As5 Cu4 U2 in I4/mmm was studied in DFT (PBEsol), where its magnetic moment equals 0.32 μB/atom. Fe4 Pd1 Pt3 in P4mm was studied in PBEsol+SOC, where its magnetic moment equals 1.57 μB/atom. Within r2SCAN meta-GGA, Fe1 Ir2 Mo1 in Pmmm (with the lattice vectors of CrFeIr₂) is found to have a magnetic moment of 0.70 μB/atom. Within r2SCAN meta-GGA, Sc4CoCu3 in P4/mmm is found to have a magnetic moment of 0.07 μB/atom. Mn2N in P-31m (spins parallel) was studied in WC, where its magnetic moment equals 1.32 μB/atom. Ba2 Ni1 O6 Pt1 in R3̄m (with the lattice vectors of Sr₂PtNiO₆) was studied in DFT (PBEsol), where its magnetic moment equals 0.24 μB/atom. Al2 Co1 Fe1 in P4/mmm was studied in SCAN+rVV10 (remark: doubtful), where its magnetic moment equals 0.33 μB/atom. Within r2SCAN meta-GGA, Gd1 Ge1 Si1 Zn2 in P4/mmm is found to have a magnetic moment of 1.44 μB/atom. Within OFR2, L12 Fe3Pt in Pm-3m (+0.5% biaxial strain in the (111) plane) is found to have a magnetic moment of 2.16 μB/atom. Measurements on unstrained Fe3Pt (Cu3Au (L1_2) type, ordered, Pm-3m) find a saturation moment per atom of 2.2 μB (extrapolated to 0 K, magnetization). Within HSEsol, Cr1 Pt5 in Pm is found to have a magnetic moment of 0.04 μB/atom. Co5 Ga6 Mn1 in Cmmm (with the lattice vectors of MnCo₅Al₆) was studied in optPBE-vdW, where its magnetic moment equals 0.04 μB/atom. Co3 Ir1 Ni2 Ru2 in Pmmm (+1.5% (001) biaxial strain, out-of-plane dimension fixed) was studied in DFT (PBEsol), where its magnetic moment equals 0.74 μB/atom. Mn1 Sn1 Te4 Tl2 in I4̄2m was studied in TPSS, where its magnetic moment equals 0.00 μB/atom. Within DFT (PBEsol), Ti4CoCu8Al3 in P4/mmm (at 8 GPa) is found to have a magnetic moment of 0.19 μB/atom. CuCr2IO6 in R3 was studied in HSE06 hybrid DFT, where its magnetic moment equals 0.60 μB/atom. Within vdW-DF, ordered VPtS₃Te₀.₅Se₀.₅ in Cm is found to have a magnetic moment of 0.18 μB/atom.